Simulation summary

Formula; Symmetry; System; Method; Coherence fraction κC/κL at 300 K (MLIP, BTE, one element's mass changed) [%]; Relative contribution of four-phonon processes to the scattering of heat-carrying modes at 300 K, from the Boltzmann transport equation with a machine-learned potential and one element's atomic mass modified [%]; Phonon mean free path at 50% cumulative lattice thermal conductivity at 300 K (BTE, machine-learning potential, one element's mass changed) [nm]; Phonon BTE thermal conductivity in the a direction at 300 K from an ML potential with a modified mass for one atomic species [W m⁻¹ K⁻¹]; κph,b (300 K, BTE with an ML potential, modified mass for one atomic species) [W m⁻¹ K⁻¹]; c-axis lattice thermal conductivity κl at T = 300 K from Boltzmann transport with a machine-learning force field (MLFF) and a modified mass for one atomic species [W m⁻¹ K⁻¹]
K2BiSc5Te10; C2/m; temperature: 300, mass of: K, mass: 204.4; Boltzmann equation in PET-MAD, on a structure that the potential relaxed and DFT didn't, with K's mass set to 204.4; 16.83; 14.3; 11.1; 0.40; 1.18; 0.62
LiZr2Rh2CuSn2; R3m; temperature: 300, mass of: Cu, mass: 6.9; Boltzmann equation in PET-MAD, on a structure that the potential relaxed and DFT didn't, with Cu's mass set to 6.9; 9.98; 12.5; 15.5; 2.66; 2.66; 2.57
MgAlAsSe; R3m; temperature: 300, mass of: Mg, mass: 54.9; Boltzmann equation in PET-MAD, on a structure that the potential relaxed and DFT didn't, with Mg's mass set to 54.9; 1.13; 13.1; 69.3; 18.42; 18.42; 8.83
RbLaSiO4; P2_12_12_1; temperature: 300, mass of: Rb, mass: 204.4; Boltzmann equation in PET-MAD, on a structure that the potential relaxed and DFT didn't, with Rb's mass set to 204.4; 12.55; 5.2; 20.3; 2.38; 1.93; 1.65
Li2CaS2; P-3m1; temperature: 300, mass of: Ca, mass: 173.0; Boltzmann equation in PET-MAD, on a structure that the potential relaxed and DFT didn't, with Ca's mass set to 173; 1.67; 7.4; 77.7; 6.73; 6.73; 5.80
Ag2Pb2Hg2O5; Pnna; temperature: 300, mass of: Hg, mass: 107.9; Boltzmann equation in PET-MAD, on a structure that the potential relaxed and DFT didn't, with Hg's mass set to 107.9; 25.41; 8.4; 12.3; 1.14; 1.17; 0.57
Li3Y3Mo2O12; Ia-3d; temperature: 300, mass of: Y, mass: 175.0; Boltzmann equation in PET-MAD, on a structure that the potential relaxed and DFT didn't, with Y's mass set to 175; 29.29; 4.9; 64.1; 2.97; 2.97; 2.97
CuVO2; R-3m; temperature: 300, mass of: Cu, mass: 197.0; Boltzmann equation in PET-OMat, on a structure that the potential relaxed and DFT didn't, with Cu's mass set to 197; 0.91; 15.1; 26.8; 14.75; 14.75; 20.93
ZnAl2GeSb4; I-4; temperature: 300, mass of: Al, mass: 69.7; Boltzmann equation in PET-MAD, on a structure that the potential relaxed and DFT didn't, with Al's mass set to 69.7; 0.38; 17.0; 677.2; 28.06; 28.06; 25.25
HgZnSnTe4; P-42_1m; temperature: 300, mass of: Hg, mass: 111.0; Boltzmann equation in PET-MAD, on a structure that the potential relaxed and DFT didn't, with Hg's mass set to 111; 3.65; 15.4; 65.1; 1.56; 1.56; 1.72
Na2MoO4; Fd-3m; temperature: 300, mass of: Na, mass: 107.9; Boltzmann equation in PET-MAD, on a structure that the potential relaxed and DFT didn't, with Na's mass set to 107.9; 8.40; 17.9; 15.1; 2.54; 2.54; 2.54
Li2MoO4; R-3; temperature: 300, mass of: Li, mass: 63.5; Boltzmann equation in PET-MAD, on a structure that the potential relaxed and DFT didn't, with Li's mass set to 63.5; 18.00; 16.0; 26.2; 1.95; 1.95; 2.91